{"compound": "Al on Zn's site with added H near the interface of amorphous HfO2 on amorphous InGaZn4O7", "system": "0.1 Å into the amorphous InGaZn4O7 from interface 1", "method": "r²SCAN", "remark": "one site in one model; binding against interstitial H probably comes from the glass's unlike sites, not an attraction; not checked against measurements", "binding energy (positive if bound) relative to interstitial H 5.8 Å into the amorphous InGaZn4O7 (Fermi level at mid-gap of amorphous InGaZn4O7) [eV]": 0.48}